Calculated properties

orthorhombic HfSiGe2 in Amm2 was studied in r2SCAN, where its calculated density equals 6.704 g/cm³, its mean NN distance equals 2.526 Å, its lattice parameter a equals 2.991 Å, its b-axis length equals 9.380 Å, its unit-cell edge length c equals 12.42 Å and its average distance from the Hf site to its 4 nearest neighbors equals 2.765 Å.
Within PBEsol, rhombohedral Na2BrI in R-3m is found to have a calculated density of 3.592 g/cm³, a mean NN distance of 3.044 Å, a lattice parameter a of 4.355 Å, a unit-cell edge length c of 21.34 Å and a smallest separation between any sodium atom and another atom of 3.005 Å.
SrCaCo4Al4N8 in P1 was studied in PBEsol, where its calculated density equals 4.992 g/cm³, its mean NN distance equals 1.919 Å, its lattice parameter a equals 5.800 Å, its b-axis length equals 5.857 Å, its unit-cell edge length c equals 6.134 Å and its average distance from the Co site to its 4 nearest neighbors equals 2.015 Å.
Within r²SCAN+rVV10, monoclinic Pb5Se2I6 in C2/m is found to have a calculated density of 6.738 g/cm³, a mean NN distance of 3.064 Å, a lattice parameter a of 14.46 Å, a b-axis length of 4.471 Å, a unit-cell edge length c of 15.07 Å and a ∠(a, c) of the conventional cell of 98.51 °.
IrCu15 in P-6m2 was studied in r2SCAN, where its calculated density equals 10.16 g/cm³, its mean NN distance equals 2.530 Å, its lattice parameter a equals 5.099 Å, its unit-cell edge length c equals 8.311 Å and its average distance from the Ir site to its 12 nearest neighbors equals 2.561 Å.
trigonal CrCl6 in P-31m was studied in r²SCAN+D3(BJ), where its calculated density equals 2.866 g/cm³, its mean NN distance equals 2.258 Å, its unit-cell edge length c equals 5.047 Å and its average distance from the Cr site to its 6 nearest neighbors equals 2.258 Å.
trigonal Au4Ba3Sr in P3m1 was studied in r2SCAN, where its calculated density equals 6.636 g/cm³, its mean NN distance equals 3.093 Å, its lattice parameter a equals 4.842 Å, its unit-cell edge length c equals 15.87 Å and its Ba-site bond distance averaged over the first neighbor shell equals 3.862 Å.
Within PBEsol, monoclinic VTi5C2 in Pm is found to have a calculated density of 4.779 g/cm³, a mean NN distance of 2.055 Å, a lattice parameter a of 2.989 Å, a b-axis length of 4.237 Å, a unit-cell edge length c of 8.666 Å and a ∠(a, c) of the conventional cell of 95.77 °.
rhombohedral CoMnF6 in R-3 was studied in r2SCAN, where its calculated density equals 4.115 g/cm³, its mean NN distance equals 1.846 Å, its lattice parameter a equals 4.909 Å, its unit-cell edge length c equals 13.22 Å and its average distance from the Mn site to its 6 nearest neighbors equals 1.826 Å.
tetragonal CaGeTe2 in P4/mmm was studied in HSE06, where its calculated density equals 5.140 g/cm³, its mean NN distance equals 3.088 Å, its lattice parameter a equals 4.367 Å, its unit-cell edge length c equals 6.234 Å and its average distance from the Ge site to its 6 nearest neighbors equals 3.097 Å.
Sc2Te2ClBr in Cm was studied in HSE06+D3, where its calculated density equals 3.650 g/cm³, its mean NN distance equals 2.615 Å, its lattice parameter a equals 13.94 Å, its b-axis length equals 4.493 Å, its unit-cell edge length c equals 6.789 Å and its ∠(a, c) of the conventional cell equals 99.83 °.
Within r2SCAN, tetragonal GaPt6Sc in P4/mmm is found to have a calculated density of 17.39 g/cm³, a mean NN distance of 2.770 Å, a lattice parameter a of 3.954 Å, a unit-cell edge length c of 7.851 Å and an average distance from the Ga site to its 12 nearest neighbors of 2.773 Å.
Within r2SCAN, orthorhombic Al2NiAg in Pmma is found to have a calculated density of 6.427 g/cm³, a mean NN distance of 2.523 Å, a lattice parameter a of 4.207 Å, a b-axis length of 2.773 Å, a unit-cell edge length c of 9.769 Å and an average distance from the Ag site to its 14 nearest neighbors of 2.998 Å.
Within r2SCAN, rhombohedral cesium trifluorostannate in R3c is found to have a calculated density of 4.492 g/cm³, a mean NN distance of 2.271 Å, a lattice parameter a of 7.109 Å, a unit-cell edge length c of 15.64 Å and an average distance from the Sn site to its 6 nearest neighbors of 2.509 Å.
Within r2SCAN, tetragonal Hg4SrGe3 in P4/mmm is found to have a calculated density of 9.403 g/cm³, a mean NN distance of 2.805 Å, a lattice parameter a of 4.917 Å, a unit-cell edge length c of 8.092 Å and an average distance from the Hg site to its 5 nearest neighbors of 2.875 Å.
NbSi in P63/mmc was studied in r2SCAN, where its calculated density equals 6.258 g/cm³, its mean NN distance equals 2.661 Å, its lattice parameter a equals 3.048 Å, its unit-cell edge length c equals 7.982 Å and its smallest separation between any niobium atom and another atom equals 2.661 Å.